Computed values

- monoclinic VP2O7 (P2_1/c, No. 14): r2SCAN+U effective electron mass at 5° to the c direction 2.4 m_e, me* along b 2.5 m_e, electron effective mass m* along a direction tilted 5° from the reciprocal axis a* 3.5 m_e
- orthorhombic Sr2MgAs2 (Cmc2_1, No. 36): r2SCAN+rVV10 electron effective mass along a 0.18 m_e, electron mass parallel to the c-axis 0.75 m_e, me* along b 0.94 m_e
- orthorhombic Ba2H3F (Pmc2_1, No. 26): DFT (r2SCAN) electron effective mass along a 0.86 m_e, electron mass parallel to the c-axis 0.92 m_e, me* along b 1.4 m_e
- triclinic C20H12N2O8 (P-1, No. 2): r2SCAN+rVV10 effective mass mn* for electrons 7° away from the a axis 4.0 m_e, effective electron mass at 13° to the c direction 5.3 m_e